Simulation summary

| Compound | Symmetry | System | Method | Remark | Result |
|---|---|---|---|---|---|
| β-Ga2O3 | C2/m | Sn on Ga's site next to a vacancy of Ga, in its lowest form at each charge | r2SCAN | not checked against measurements | relaxation volume for q = -2, E_F at the VBM 7.8 Å3; relaxation volume (charge state -2, electron reservoir at the CBM) -6.6 Å3; formation energy shift per percent of tensile biaxial (001) strain, q = -2, at E_F = E_V -30 meV/%; strain sensitivity of the charged-state formation energy at the VBM, q = -2, uniaxial tensile stress along [100], signed per unit tensile strain -93 meV/% |
| cubic Au | Fm-3m, #225 | substitutional fluorine dopant | r2SCAN | - | defect relaxation volume (216-site supercell) -6.0 Å3; shortest defect–Au distance 2.88 Å; Bader charge on the F point-defect atom -0.70 e |
| orthorhombic Hf1 O2 | Pca21, #29 | titanium at an interstitial site, at the energy minimum of the migration path | r2SCAN | not checked against measurements | relaxation volume for q = +4, E_F at the VBM 24.0 Å3; relaxation volume (charge state +4, electron reservoir at the CBM) 31.1 Å3 |
| 4H-SiC | P63mc | Ir on Si's site, in its lowest form at each charge | r2SCAN | not checked against measurements | V_rel (q = 0) 6.1 Å3; formation energy sensitivity to equibiaxial tensile strain in the (001) plane for the defect with charge 0, ∂E_form/∂ε -102 meV/%; formation energy change per unit tensile strain under [100] uniaxial stress, defect charge 0 -41 meV/% |
| zinc-blende Si0.5Ge0.5 | - | hydrogen at an interstitial site, alloy with ordered site occupancies, energetically preferred defect structure taken separately for each charge | DD-r2SCAN | not checked against measurements | relaxation volume for q = +1, E_F at the VBM 10.7 Å3; relaxation volume (charge state +1, electron reservoir at the CBM) 8.1 Å3; formation energy shift per percent of tensile biaxial (001) strain, q = +1, at E_F = E_V -75 meV/%; minimum ∂E_form/∂ε over orientations, uniaxial tension along [110] with lateral relaxation, charge state +1, Fermi level at E_v -52 meV/%; maximum strain derivative of the defect formation energy over orientations, uniaxial tension along [110], charge state +1, Fermi level at the VBM -20 meV/% |
| cubic C | Fd-3m, #227 | arsenic-vacancy complex, lowest-energy structure taken separately for each charge | r2SCAN | - | relaxation volume for q = +1, E_F at the VBM 5.4 Å3; relaxation volume (charge state +1, electron reservoir at the CBM) 6.3 Å3; formation energy shift per percent of tensile biaxial (001) strain, q = +1, at E_F = E_V -274 meV/%; minimum ∂E_form/∂ε over orientations, uniaxial tension along [110] with lateral relaxation, charge state +1, Fermi level at E_v -287 meV/%; maximum strain derivative of the defect formation energy over orientations, uniaxial tension along [110], charge state +1, Fermi level at the VBM 17 meV/% |
| diamond cubic Si | Fd-3m, #227 | zinc at an interstitial site, at the energy minimum of the migration path | PBEsol | the same calculation in r2SCAN missed its lab check | V_rel (q = 0) 8.8 Å3 |
| monoclinic ZrO2 | P21/c | F on O's site next to N on O's site, in its lowest form at each charge | DD-r2SCAN | not checked against measurements | relaxation volume for q = -1, E_F at the VBM 6.0 Å3; relaxation volume (charge state -1, electron reservoir at the CBM) 5.7 Å3 |